First-principles data

[transition-state theory on HSE06-D3(BJ)//r2SCAN+rVV10 (no better than guessing on published processes)] H-terminated Si(100)-(2×1) (one H per dimer atom) vs. a-SiO2 (4.1 OH/nm²), initial uptake of MoCl5 after the inhibitor trimethoxy(propyl)silane (100 Pa; a full layer wherever it stays), precursor partial pressure 10 Pa (remark: r2SCAN+rVV10 missed its lab check on sticking probabilities; first steps on ideal surfaces, not a film's selectivity; one patch of a glass that a learned potential made; the slab has a lower form; this approach missed its lab check on selectivity; uptake on SiO2 may be too low): log10 of the uptake rate on H-terminated Si over that on SiO2 (250 °C) = -1.2, log10 of the uptake rate on H-terminated Si over that on SiO2 (400 °C) = -1.0, log10 of the uptake rate on H-terminated Si over that on SiO2 (550 °C) = -0.7